## Zr2TiSn (space group P4/mmm), Ta substituting for Zr, 1 in 16
r2SCAN+SOC results
remark: doubtful: it includes the strain energy of another functional's geometry
substitution energy: 0.6 eV

## monoclinic lanthanum tantalate, W atom occupying a Ta lattice site (W(Ta)), 1 of 4 replaced
DFT (PBEsol) results
remark: doubtful
substitution energy: 3.4 eV